V-W compound V5W4 (I4/mmm)
functional: PET-MAD-S 1.6 (machine-learned potential)
modulus of rigidity (Hill average): 68.86 GPa
Young's modulus (Voigt–Reuss–Hill average): 184.5 GPa
elastic stiffness coefficient c11: 302.8 GPa
elastic stiffness coefficient c12: 138.9 GPa
elastic stiffness coefficient c13: 133.0 GPa
elastic stiffness coefficient c33: 307.3 GPa

CoCu2 (Fm-3m)
functional: MACE-MPA-0 (machine-learned potential)
modulus of rigidity (Hill average): 4.10 GPa
Young's modulus (Voigt–Reuss–Hill average): 12.11 GPa
elastic stiffness coefficient c11: 94.54 GPa
elastic stiffness coefficient c12: 84.82 GPa
elastic stiffness coefficient c44: 3.66 GPa
νH: 0.477

cadmium mercury zinc sulfide (Cd2HgZn3S6) (Pm)
functional: MACE-MPA-0 (machine-learned potential)
modulus of rigidity (Hill average): 21.05 GPa
Young's modulus (Voigt–Reuss–Hill average): 56.26 GPa
νH: 0.336

Ir-Rh-Sn compound Ir5RhSn8 (P1)
functional: SevenNet-0 (machine-learned potential)
modulus of rigidity (Hill average): 28.13 GPa
Young's modulus (Voigt–Reuss–Hill average): 78.32 GPa
maximum zone-centre vibrational frequency of the computational cell: 182.1 cm-1
enthalpy of mixing ΔH_mix from the C2/m end members Rh3Sn4 and Ir3Sn4: -1.931 meV/atom
νH: 0.392
speed of sound (longitudinal, polycrystalline): 3.691 km s⁻¹

ordered Sn0.5Si2Ge1.5C (Imm2)
functional: PET-MAD-S 1.6 (machine-learned potential)
modulus of rigidity (Hill average): 62.44 GPa
Young's modulus (Voigt–Reuss–Hill average): 156.6 GPa
νH: 0.254
HV (empirical estimate): 9.428 GPa
speed of sound (longitudinal, polycrystalline): 6.449 km s⁻¹
S-wave velocity of the polycrystalline material: 3.704 km s⁻¹

Sr5Nb4O15 (P-3m1)
functional: PET-OMAD-S (machine-learned potential)
modulus of rigidity (Hill average): 51.66 GPa
Young's modulus (Voigt–Reuss–Hill average): 136.1 GPa
elastic stiffness coefficient c11: 233.6 GPa
elastic stiffness coefficient c12: 84.37 GPa
elastic stiffness coefficient c13: 76.43 GPa
elastic stiffness coefficient c33: 185.2 GPa

Fe-Co-Pt-Ni compound FeCo4PtNi6 (Immm)
functional: PET-OMat-S (machine-learned potential)
modulus of rigidity (Hill average): 89.60 GPa
Young's modulus (Voigt–Reuss–Hill average): 233.1 GPa
maximum zone-centre vibrational frequency of the computational cell: 264.7 cm-1
enthalpy of mixing ΔH_mix from the Immm end members FePt5Ni6 and FeCo5Ni6: 0.360 meV/atom
νH: 0.301
speed of sound (longitudinal, polycrystalline): 5.550 km s⁻¹

Pt-Pd-Ni compound Pt2PdNi6 (P4_2/mnm)
functional: PET-OMat-S (machine-learned potential)
modulus of rigidity (Hill average): 80.30 GPa
Young's modulus (Voigt–Reuss–Hill average): 213.0 GPa
elastic stiffness coefficient c11: 332.9 GPa
elastic stiffness coefficient c12: 108.1 GPa
elastic stiffness coefficient c13: 168.7 GPa
elastic stiffness coefficient c33: 280.8 GPa